According to r2SCAN+rVV10 shifted to the HSE06 gap, C11H10CuN4O5 [P-1] has an index of refraction at 589 nm for light polarized 63° from the c-axis of 1.50, a real part of the refractive index at 589 nm with the electric field 31° off the a axis of 1.91 and an index of refraction at 589 nm for light polarized 28° from the c-axis of 1.98.

At the r²SCAN level, YAgO [P4/nmm] shows a Vzz(Ag) of 8.41 ×10²¹ V/m², an asymmetry parameter of the electric field gradient at Ag of 0.00, a Vzz(Y) of 2.95 ×10²¹ V/m², an asymmetry parameter of the electric field gradient at Y of 0.00, a Vzz(O) of 1.18 ×10²¹ V/m² and an asymmetry parameter of the electric field gradient at O of 0.00.